Calculated properties

an extra Sb atom in organosilicate glass (SiCOH) with two methyl groups to three Si, charge -1, Fermi level at mid-gap, mean over cells' lowest sites | r2SCAN+rVV10 on r2SCAN geometries (remark: not checked against measurements; the glass is a bond-switching model) | E_sol (ref. bulk Sb): 3.62 eV | solution energy relative to a free Sb atom: 0.83 eV
cubic titanium nitride (TiN) (space group Fm-3m, no. 225), chlorine trapped by the nitrogen vacancy, Cl coordinated by 6 Ti and 12 N, vacancy formation energy included, Cl referenced to Cl2 gas and removed N to elemental N | r2SCAN+rVV10 on rescaled r2SCAN geometries (remark: not checked against measurements) | solution energy E_sol excluding zero-point energy: 4.49 eV | solution energy E_sol with r²SCAN ZPE: 4.54 eV
additional lithium atom in the amorphous Zr2Al2O7 matrix, q = +1, EF = Eg/2 above the VBM, average of the lowest-energy sites of all cells | r²SCAN (remark: not checked against measurements; a learned potential made the glass) | E_sol (ref. bulk Li): -2.26 eV | solution energy relative to a free Li atom: -3.84 eV
ScAl (space group Pm-3m), F trapped at a vacancy of Al, F next to 1 Al and 4 Sc, including the vacancy's formation, F taken from F2 gas, removed Al referred to the pure element | RPBE on rescaled r2SCAN geometries (remark: not checked against measurements) | solution energy E_sol excluding zero-point energy: -2.50 eV | solution energy E_sol with r²SCAN ZPE: -2.49 eV
organosilica glass (SiCOH) with Si:CH3 = 3:2 (model composition Si27C18O45H54), one Kr atom, lowest-energy site in one cell, centered 2.77 Å from the nearest atom of the pristine glass, shortest contact Kr–H 2.90 Å | r2SCAN+rVV10 (remark: not checked against measurements; the glass is a bond-switching model) | solution energy E_sol (gas-phase reference, negative = bound): -0.27 eV | zero-point energy (ZPE) contribution to the energy of solution: 0.01 eV
Si32P4O74 supercell representing PSG with Si/P = 8, one H2 molecule, lowest-energy site in one cell, centered 2.94 Å from the nearest atom of the pristine glass, shortest contact H–O 2.75 Å | rev-vdW-DF2 on r2SCAN+rVV10 geometries (remark: not checked against measurements; the glass is a bond-switching model) | solution energy E_sol (gas-phase reference, negative = bound): -0.14 eV
interstitial Zn in porous organosilicate glass (SiCOH) (methyl:Si ratio 2:3), q = +1, EF = Eg/2 above the VBM, average of the lowest-energy sites of all cells | DD-PBE0 on r2SCAN geometries (remark: not checked against measurements; the glass is a bond-switching model) | solution energy relative to a free Zn atom: 0.26 eV
additional ruthenium atom in the amorphous AlN matrix, q = +1, EF = Eg/2 above the VBM, average of the lowest-energy sites of all cells | r²SCAN (remark: not checked against measurements; a learned potential made the glass) | E_sol (ref. bulk Ru): 3.17 eV | solution energy relative to a free Ru atom: -3.11 eV
additional silver atom in the amorphous Ta2N matrix, seeded in the largest open-volume sites and relaxed, site-averaged | r²SCAN (remark: not checked against measurements; a learned potential made the glass) | E_sol (ref. bulk Ag): 1.22 eV
hydrogenated amorphous silicon carbonitride (SiCN:H) with 21% H (modelled as Si46N32C26H28), one Cl2 molecule, at one cell's lowest site, centred 2.6 Å from the nearest atom of the undisturbed glass, closest contact Cl to H 2.38 Å | r2SCAN+rVV10 (remark: not checked against measurements; the glass is a bond-switching model; for the intact gas, which may also react with the glass) | solution energy E_sol (gas-phase reference, negative = bound): -0.68 eV | zero-point energy (ZPE) contribution to the energy of solution: 0.03 eV
non-crystalline Si4O5N2, one CO molecule, lowest-energy site in one cell, centered 3.04 Å from the nearest atom of the pristine glass, shortest contact C–O 2.93 Å | r2SCAN+rVV10 (remark: not checked against measurements; a learned potential made the glass; for the intact gas, which may also react with the glass; a lower site may be missing) | solution energy E_sol (gas-phase reference, negative = bound): -0.30 eV | zero-point energy (ZPE) contribution to the energy of solution: 0.03 eV
additional molybdenum atom in the amorphous Al2O3 matrix, in the 0 charge state, mean over the most stable site of each cell | HSE06 on r2SCAN geometries (remark: not checked against measurements; a learned potential made the glass) | solution energy relative to a free Mo atom: -0.62 eV
cubic copper (Cu) (space group Fm-3m, no. 225), point defect S_i, energetically preferred site, S with 6 neighboring Cu, referenced to S2 gas | r2SCAN+rVV10 on rescaled r2SCAN geometries (remark: not checked against measurements) | solution energy E_sol excluding zero-point energy: 2.09 eV | solution energy E_sol with r²SCAN ZPE: 2.13 eV
additional gold atom in the amorphous Ta2N matrix, seeded in the largest open-volume sites and relaxed, site-averaged | r²SCAN (remark: not checked against measurements; a learned potential made the glass; the glass settled further at some sites) | E_sol (ref. bulk Au): 0.20 eV
densified form of amorphous SiO2, one CH4 molecule, lowest-energy site in one cell, centered 2.97 Å from the nearest atom of the pristine glass, shortest contact H–O 2.52 Å | r2SCAN on r2SCAN+rVV10 geometries (remark: not checked against measurements; the glass is a bond-switching model) | solution energy E_sol (gas-phase reference, negative = bound): 0.09 eV
hexagonal titanium diboride (TiB2) (space group P6/mmm, no. 191), point defect Al_Ti | RPBE on r2SCAN geometries (remark: not checked against measurements; may not be converged with the cell's size) | dissolution energy of Al with elemental bulk Al and Ti as reference states: 3.26 eV
cubic zirconium nitride (ZrN) (space group Fm-3m, no. 225), point defect Ru_N, Δμi ≤ 0 and vacancy E_f ≥ 0 as the only bounds on the rich limits, no limits from other compounds | RPBE on r2SCAN geometries (remark: not checked against measurements) | Ru impurity formation energy in the Zr-rich limit, referenced to bulk Ru: 3.66 eV | Ru impurity formation energy in the N-rich limit, referenced to bulk Ru: 5.63 eV
orthorhombic nickel monosilicide (NiSi) (space group Pnma, no. 62), point defect Zn_Si | r²SCAN (remark: not checked against measurements) | dissolution energy of Zn with elemental bulk Zn and Si as reference states: 0.46 eV
hexagonal zirconium diboride (ZrB2) (space group P6/mmm, no. 191), point defect Co_B | PBEsol on r2SCAN geometries (remark: not checked against measurements; may not be converged with the cell's size) | dissolution energy of Co with elemental bulk Co and B as reference states: 2.87 eV
cubic silver (Ag) (space group Fm-3m, no. 225), point defect H_i, H at its most stable position, relative to H2 gas | PBEsol on rescaled r2SCAN geometries | solution energy E_sol excluding zero-point energy: 0.41 eV | solution energy E_sol with r²SCAN ZPE: 0.37 eV
one additional Sn atom in an amorphous SiOₓ network with x = 1.5, in the 0 charge state, mean over the most stable site of each cell | DD-PBE0 on r2SCAN geometries (remark: not checked against measurements; the glass is a bond-switching model) | solution energy relative to a free Sn atom: -0.38 eV
tetragonal titanium trialuminide (TiAl3) (space group I4/mmm, no. 139), point defect Ru_Al, lowest-energy inequivalent site, rich limits bounded by the elemental phases or spontaneous vacancy formation, competing compounds not considered | RPBE on r2SCAN geometries (remark: not checked against measurements) | Ru impurity formation energy in the Ti-rich limit, referenced to bulk Ru: -0.20 eV | Ru impurity formation energy in the Al-rich limit, referenced to bulk Ru: 0.31 eV
an extra Ta atom in amorphous Ti42C17N41, relaxed from the largest voids, mean over sites | r²SCAN (remark: not checked against measurements; a learned potential made the glass) | E_sol (ref. bulk Ta): -0.25 eV
interstitial Al in porous organosilicate glass (SiCOH) (methyl:Si ratio 2:3), q = +2, EF = Eg/2 above the VBM, average of the lowest-energy sites of all cells | r2SCAN+rVV10 on r2SCAN geometries (remark: not checked against measurements; the glass is a bond-switching model) | E_sol (ref. bulk Al): 3.57 eV | solution energy relative to a free Al atom: -0.16 eV
an extra Rh atom in hydrogenated amorphous silicon carbonitride (SiCN:H) with 39% H, charge 0, mean over cells' lowest sites | r²SCAN (remark: not checked against measurements; the glass is a bond-switching model) | E_sol (ref. bulk Rh): 1.73 eV | solution energy relative to a free Rh atom: -3.68 eV
TaC (space group Fm-3m), Ti on Ta's site, rich limits set by the pure elements or spontaneous vacancies, ignoring other compounds | RPBE on r2SCAN geometries (remark: not checked against measurements) | Ti impurity formation energy in the Ta-rich limit, referenced to bulk Ti: -1.82 eV | Ti impurity formation energy in the C-rich limit, referenced to bulk Ti: -2.23 eV
an extra K atom in amorphous La2O3, charge +1, Fermi level at mid-gap, mean over cells' lowest sites | HSE06 on r2SCAN geometries (remark: not checked against measurements; a learned potential made the glass; the glass settled further in some cells) | solution energy relative to a free K atom: -1.87 eV
non-crystalline InGaZnO4, one He atom, lowest-energy site in one cell, centered 2.27 Å from the nearest atom of the pristine glass, shortest contact He–Ga 2.31 Å | r2SCAN on r2SCAN+rVV10 geometries (remark: not checked against measurements; a learned potential made the glass) | solution energy E_sol (gas-phase reference, negative = bound): 0.26 eV
tetragonal tungsten disilicide (WSi2) (space group I4/mmm, no. 139), boron trapped by the silicon vacancy, B uptake from B2H6 with H2 evolution, at a site bordered by 5 Si and 5 W, counting the cost of creating the vacancy by moving one Si to its elemental phase | RPBE on rescaled r2SCAN geometries (remark: not checked against measurements; vacancy energies converge slowly with the cell's size in this crystal) | solution energy E_sol excluding zero-point energy: 1.52 eV | solution energy E_sol with r²SCAN ZPE: 1.15 eV
cubic iron (Fe) (space group Im-3m, no. 229), point defect C_i, FM, ground-state site, C–Fe CN = 6, μ_C = μ(diamond) | RPBE (remark: this method missed its lab check on heats of solution) | solution energy E_sol excluding zero-point energy: 0.51 eV
interstitial Ga atom in amorphous SiOC with 9% C and no H, q = +2, EF = Eg/2 above the VBM, average of the lowest-energy sites of all cells | HSE06 on r2SCAN geometries (remark: not checked against measurements; the glass is a bond-switching model; charge or spin leaves the guest in some cells) | solution energy relative to a free Ga atom: 0.36 eV
hydrogenated amorphous silicon carbon nitride (SiCN:H) with 39 at.% H (model composition Si36N22C28H54), one Cl2 molecule, lowest-energy site in one cell, centered 1.72 Å from the nearest atom of the pristine glass, shortest contact Cl–N 2.32 Å | PBE0-D3(BJ) on r2SCAN+rVV10 geometries (remark: not checked against measurements; the glass is a bond-switching model; for the intact gas, which may also react with the glass) | solution energy E_sol (gas-phase reference, negative = bound): -0.30 eV